PBE run on rhombohedral CsLi6BiO6 (space group R-3m, no. 166) finished: lowest zone-center optical phonon frequency (negative if imaginary) = 86.83 cm^-1, one-third of the trace of the high-frequency dielectric tensor = 4.123, directionally averaged long-wavelength refractive index = 2.030
LDA run on In4P3As (space group Pmm2) finished: lowest zone-center optical phonon frequency (negative if imaginary) = 54.04 cm^-1
PET-OMAD-S (machine-learned potential) run on orthorhombic W2MoSi6 (space group C222, no. 21), +2.4% biaxial strain in the (100) plane, other dimensions held finished: lowest zone-center optical phonon frequency (negative if imaginary) = 130.5 cm^-1
MACE-MPA-0 (machine-learned potential) run on cubic CsNaMnF6 (space group F-43m, no. 216) finished: lowest zone-center optical phonon frequency (negative if imaginary) = -64.58 cm^-1